Computed values

r²SCAN predicts that GaPSeS3 in P1 has a m_e* (DOS) of 1.1 mₑ, a 300 K effective density of conduction-band states N_C of 2.7e+19 per cm³, an energy difference between the first and second conduction bands of 0.65 eV, a hole effective mass m_h* of 0.99 mₑ, a hole density-of-states effective mass of 0.99 mₑ and a valence band effective density of states N_v at 300 K of 2.5e+19 per cm³.
r²SCAN gives Zr2Ir2Zn intermetallic in Immm a bulk modulus K of 181 GPa.
r²SCAN gives Ir-193 Mossbauer data on lanthanum iridium oxide (La6Ir3O) in Cmc2_1 a mean isomer shift δ with respect to metallic iridium of 3.04 mm/s.
r²SCAN gives lanthanum manganese nickel antimonide (La2MnNi3Sb4) in P-4m2 a bandgap calculated with spin–orbit coupling (SOC) of 0.00 eV.
r²SCAN gives cerium platinum phosphide (CePt4P2) in Pnma a Ce 5d projected DOS at the Fermi level (states/eV per Ce atom) of 0.29, a Ce 4f projected DOS at the Fermi level (states/eV per Ce atom) of 1.10, a Pt 5d projected DOS at the Fermi level (states/eV per Pt atom) of 0.27 and a P 3p projected DOS at the Fermi level (states/eV per P atom) of 0.25.
r2SCAN+rVV10 predicts that C12H13N7O3 in P-1 has a mean net atomic charge of C from Bader analysis of 0.86 e, a mean net atomic charge of H from Bader analysis of 0.19 e, a mean net atomic charge of O from Bader analysis of -1.25 e and a mean net atomic charge of N from Bader analysis of -1.30 e.
HSE predicts that silver bismuth tungstate in C2/m has a theoretical E_g of 3.91 eV.
r2SCAN+rVV10 gives La6Pt2AsSe3 in C2/m a number of electrons in occupied 4s states per As atom of 1.5, an As 4s-band center vs. E_F (occupied states) of -10.45 eV, a number of electrons in occupied 4p states per As atom of 3.8, an As 4p-band center vs. E_F (occupied states) of -2.43 eV, a number of electrons in occupied 4p states per Se atom of 4.5 and a Se 4p-band center vs. E_F (occupied states) of -3.96 eV.